First-principles data

dissociation of adsorbed Al(N(CH3)2)(cyclopentadienyl) into adsorbed Al(N(CH3)2) and adsorbed cyclopentadienyl on the Al-terminated (10-11) surface of Ni2Al3 was studied in optB88-vdW//rev-vdW-DF2 (remark: this method puts whole depositions too far uphill), where its energy change of the surface reaction, each species adsorbed on its own equals -0.25 eV.